DFT-r2SCAN predicts that the H_i–Sr_Hf pair in m-HfO2 (net charge -1 e) (remark: such values missed their lab check) has an O 1s E_B(defective) − E_B(pristine) in the initial-state picture for an atom 1.2 Å from the defect centre of 0.90 eV, an initial-state O 1s BE shift vs. pristine bulk (one atom at 2.3 Å from the defect center, lower-valued of 2 distinct environments there) of -0.68 eV, an O 1s BE shift vs. defect-free bulk in the initial-state approximation (single atom 2.3 Å from the defect centre, higher-valued of 2 environments at this distance) of -0.57 eV, an O 1s E_B(defective) − E_B(pristine) in the initial-state picture for an atom 2.4 Å from the defect centre of -0.69 eV, an O 1s E_B(defective) − E_B(pristine) in the initial-state picture for an atom 2.8 Å from the defect centre of -0.77 eV and an O 1s E_B(defective) − E_B(pristine) in the initial-state picture for an atom 3.0 Å from the defect centre of -0.13 eV.
DFT-r2SCAN gives C replacing Si at the coherent interface between C54-TiSi2(001) and O-terminated α-quartz SiO2(0001) (Si site at 1.3 Å from the interface plane, coverage one atom per 0.59 nm², 1:1 matching of surface cells, rotation 0.1°, SiO2 strain -2.9% and -3.4%, lattice setting a ≤ b ≤ c) (remark: not checked against measurements; an idealized interface, with no sites tried inside the SiO2; the solute relaxes over 1 Å off that site) a segregation energy from its most stable form, off the lattice sites beside an empty Si site, in bulk TiSi2 (negative if bound) of -2.70 eV.
HSE06+D3(BJ)//r2SCAN+rVV10 gives a 6-atom Mg cluster on bare MgO(100) (unreacted with the surface) (remark: the same calculation in r2SCAN+rVV10 missed its lab check; a larger cell may hold a lower, longer shape; the program warned about an electronic state) a ΔE(upright or heaped − flat-lying) of 0.37 eV.
PBEsol on HSE06 geometries predicts that Bi_Si in β-N4Si3 [P63/m] (charge -2, spin 1/2, about Cs symmetry, nucleus: Bi with 4 N at 2.17 to 2.55 Å, part of the defect and with the most spin) has a net spin within the atom's Voronoi cell of 0.454 electrons.
RPBE//rev-vdW-DF2 predicts that AlCl2F on Al-terminated Ni2Al3(10-11) (remark: the same calculation in rev-vdW-DF2 missed its lab check) has an adsorption energy E_ads (negative = bound) of -1.92 eV and an E_f (vs. Al(s), HCl(g), HF(g), H2(g)) of -5.03 eV.
r2SCAN+rVV10 gives a free-standing (101) film of 6 cation layers cut from tetragonal (P42/nmc) Hf0.5Zr0.5O2 (indexed on a 3.6 × 3.6 × 5.2 Å cell, Hf and Zr in alternate planes, 1×2 cell, bare, doped with 2 La for Hf and 1 O vacancy per 90 Å² cell, dopants in the second cation layer at the face with the lower vacuum level before doping) (remark: not checked against measurements) an ECN_av(La) of 7.85, an average La–ligand distance in the first coordination shell of 2.434 angstrom, a mean net atomic charge of La from Bader analysis of 2.15 e, a nearest-neighbor La–La distance of 3.65 angstrom, a shortest La–V_O distance of 4.03 angstrom and a mean bond-vector change far from the dopant atoms of 0.05 angstrom.
rev-vdW-DF2 gives the band of the bend of OH bonded to In and Zn (the higher in wavenumber of 2 such; one mode per cell) at the reacting site after the step O-H* + O-SiH2(NHtBu)* → (O)2SiH2* + tBuNH2 (earlier: SiH2(NHtBu)2 binds at O-H and loses NHtBu as tBuNH2) on amorphous InGaZnO4 with 6.9 OH per nm² (1.2 nm² cell) (remark: not checked against measurements; one small patch, and a learned potential made the glass; the product may have lower forms) an IR intensity per cell with the field normal to the surface of 0.5 km/mol.
B3LYP-D4/C-PCM predicts that hydrolytic cleavage of the silicon–oxygen bond of the SiO2 model compound Si(OH)3-OSi(OH)2F by H2O in an aqueous medium (microsolvated by 3 additional waters, in pure water, associative channel) (remark: this method missed its lab check) has a ΔG at 25 °C from the lower to the upper of the two points defining the ωB97M-V barrier of 89.7 kJ/mol.
CCSD(T)//ωB97X-D3(BJ) predicts that the gas-phase ligand exchange HfHF3 + SiH4 → HfH2F2 + SiH3F (remark: not checked against measurements; the saddle lies below the separated products; its basis overbinds saddles with such heavy atoms, so the barrier is probably too low) has an enthalpy barrier at 298 K with respect to the free reactants on the singlet potential energy surface of 96.3 kJ/mol.
r2SCAN+rVV10//rev-vdW-DF2 predicts that SiH2I adsorbed on Si-terminated TaSi2(10-12) precovered with 11.8 Si per nm² (1.53 nm² cell) (remark: the same calculation in rev-vdW-DF2 missed its lab check on clean surfaces) has a formation energy E_f with respect to gaseous SiH4, HI and H2 of -1.89 eV and an adsorption energy difference from the bare surface (positive if weaker) of -0.03 eV.
DFT-r2SCAN predicts that an O atom (bonded to 4 Zn; 3.83 Å from the defect) at an O vacancy holding two H (charge +2; as one H on metal and a hydroxyl; the missing O was bonded to 1 Ga and 3 Zn; nearest metals Ga at 1.8 Å, Zn at 1.9 Å, Zn at 2.5 Å, Ga at 3.2 Å and Zn at 3.2 Å) in amorphous Ga-Zn oxide (Ga:Zn = 1:5) (remark: such values missed their lab check; a learned potential made the glass) has a ¹⁷O NMR quadrupolar coupling parameter C_Q of 1.85 MHz and an electric-field-gradient (EFG) asymmetry η of 0.58.
rev-vdW-DF2 gives a bilayer of α-In2Se3-type In2Te3 (fourfold side down) in AbBcA CaAbC stacking (stacking notation starts at the bottom, capitals mark anions) (remark: not checked against measurements; rough, as the gap is nearly or fully closed; a layer's own planes slip at some shifts, so it may keep its form only by symmetry; sensitive to the choice of valence shells) an energy relative to the AbBcA BcCaB stacking of 23.09 meV per unit cell and a vertical separation between the closest atomic planes of neighboring layers of 3.217 angstrom.
TASK on r2SCAN+rVV10 geometries predicts that an orthorhombic (Pca2_1) Hf0.5Zr0.5O2(001) ferroelectric capacitor with Ti-terminated TiN(111) electrodes at zero bias (8 cation planes thick, ordered alloy, rock-salt TiN strained to fit the film, abrupt single-domain model, polarization counted from cubic fluorite, with W in place of all the outermost cations and 1 O added for each outermost cation at its top interface, polarized toward the top interface) (remark: not checked against measurements; sensitive to spin) has an internal electric field along the film normal (positive along the polarization) of 7.3 MV/cm.
RPBE on rescaled r2SCAN geometries predicts that a freestanding NW (wire axis ∥ [100], D = 0.74 nm) of cubic NTa [Fm-3m] (longitudinal transport at 300 K, one 18-atom Ta9N9 unit per period) (remark: not checked against measurements) has a ballistic conductance G with a rigid -0.2 eV shift of the Fermi level of 6.00 G₀, a ballistic conductance G with a rigid -0.1 eV shift of the Fermi level of 6.00 G₀, a ballistic conductance G with a rigid +0.1 eV shift of the Fermi level of 5.97 G₀ and a ballistic conductance G with a rigid +0.2 eV shift of the Fermi level of 5.47 G₀.
DFT-r2SCAN predicts that Hf_Ru in a-Ru50Ti50 (sample mean, one value per site) (remark: not checked against measurements; a learned potential made the glass) has an E_sub (vs. bulk Hf and bulk Ru) of 0.63 eV.
HSE06 on r2SCAN geometries predicts that an O atom (bonded to 3 In and 1 Zn; 3.49 Å from the defect) at interstitial H (charge -1; as a hydroxyl; nearest metals Zn at 2.2 Å, Zn at 2.4 Å, In at 2.5 Å, Zn at 2.7 Å and In at 2.7 Å) in a-In–Ga–Zn–O with cation ratio In:Ga:Zn = 5:1:6 (remark: such values missed their lab check; a learned potential made the glass; it may ionize in a larger cell; metals trap two of the electrons, and in HSE06 such forms are almost never as stable as charge +1) has a ¹⁷O NMR quadrupolar coupling parameter C_Q of -3.64 MHz.
RPBE//rev-vdW-DF2 gives the reaction Co(iPr-amd)2* → Co(CH3CH(CH3)NC(CH2)NCH(CH3)CH3)(iPr-amd)* + H* on Si-terminated CoSi2(111) precovered with 16.1 Si per nm² (1.49 nm² cell, iPr-amd: N,N'-diisopropylacetamidinate) (remark: the clean surface was searched harder than the layer; may be bound too weakly, as this method favours another spin; it binds differently on the clean surface) a transition-state destabilization relative to the clean surface, both energies referenced to the gas (positive = less stable) of -0.11 eV.
RPBE on r2SCAN geometries gives Hf_Ta in a-Ta39Al14N47 (sample mean, one value per site) (remark: not checked against measurements; a learned potential made the glass; sites were chosen for an easy hop of the host's atom) a vacancy binding energy, E_b, with a neighbouring Ta vacancy (positive if attractive) of 0.12 eV, a jump barrier into an adjacent tantalum vacancy of 1.05 eV and a ΔQ relative to Ta self-diffusion (ΔE_m − E_b, vacancy mechanism, E_b > 0 for attraction) of -0.51 eV.
RPBE gives a single Ru adatom at a triangular-microfacet step edge (B step) on the (0001) face of Hf (remark: the same calculation in r2SCAN+rVV10 missed its lab check on barriers; the adatom is metastable, as it's lower once it enters or rearranges the surface; the program warned about an electronic state) a step-descent barrier by hopping, from the upper step edge of 1.755 eV and an interlayer diffusion barrier by the exchange (push-out) mechanism, from the upper step edge of 0.377 eV.
DFT-r2SCAN gives an In atom (bonded to 5 O; 3.58 Å from the defect) at an O vacancy holding one H (charge +1; as H on metal; the missing O was bonded to 2 In and 2 Ga; nearest metals Ga at 1.9 Å, In at 2.1 Å, In at 2.3 Å, Ga at 2.5 Å and Ga at 3.7 Å) in non-crystalline In-Ga oxide of metal composition In:Ga = 1:2 (remark: such values missed their lab check, which had only other elements; a learned potential made the glass; the structure isn't a minimum in HSE06) a ¹¹⁵In quadrupolar coupling constant C_Q of 201 MHz and an electric-field-gradient (EFG) asymmetry η of 0.78.
DFT-PBEsol gives La-doped tetragonal (P42/nmc) ZrO2 with La on 12.5% of cation sites and compensating vacancies on 3.12% of O sites (epitaxially strained to the (001) plane of the polar phase at +2% biaxial strain, in its own lowest-energy orientation, single Zr28La4O62 SQS) (remark: the same calculation in r2SCAN+rVV10 missed its lab check; the polar phase is strongly distorted; the tetragonal cell is distorted, and is tetragonal only on average) a relative energy (polar Pca2_1 film = 0) of -28.9 meV per formula unit.
PBEsol on HSE06 geometries gives La on Hf's site next to interstitial H in HfSiO4 [I41/amd] (charge -1, spin 1/2, about C1 symmetry, nucleus: O with 1 Si at 1.61 Å, 1 Hf at 2.11 Å and 1 La at 2.34 Å, 2.0 Å from the atom with the most spin) (remark: this charge is never the stable one) a ¹⁷O hyperfine coupling (A_xx + A_yy + A_zz)/3 of -51.3 MHz, an anisotropic part b of the ¹⁷O hyperfine interaction (A∥ = a_iso + 2b) of -12.1 MHz, a ¹⁷O NQCC of -2.86 MHz and a net spin within the atom's Voronoi cell of 0.073 electrons.
HSE06 on r2SCAN geometries predicts that an O atom (bonded to 1 Ga and 3 Zn; to 1 Ga and 2 Zn without the defect; 2.42 Å from the defect) at an O vacancy (charge +2; the missing O was bonded to 2 Ga and 2 Zn; nearest metals Zn at 2.1 Å, Ga at 2.2 Å, Ga at 2.5 Å, Zn at 2.6 Å and Zn at 3.1 Å) in non-crystalline Ga-Zn oxide of metal composition Ga:Zn = 1:2 (remark: such values missed their lab check; a learned potential made the glass; includes a lasting rearrangement of the glass) has a ¹⁷O NMR quadrupolar coupling parameter C_Q of -2.77 MHz.
rev-vdW-DF2 gives the band of the skeletal bend at W bonded to five F and three Ru (mixed with the Ru-F stretch of F bonded to Ru and W; the lower in wavenumber of 2 such; one mode per cell) at the reacting site before the step WF5* → WF4* + F* (earlier: WF6 dissociates at its bond to F) on bare Ru(0001) (1.0 nm² cell) (remark: not checked against measurements) an IR intensity per cell with the field normal to the surface of 1.5 km/mol.